Calculated properties

MnB12H12 (C2/m) by r2SCAN+rVV10 → largest spin moment within a sphere 3.93 μB
CsCl-type AlGd (Pm-3m) by r²SCAN → bulk modulus 62 GPa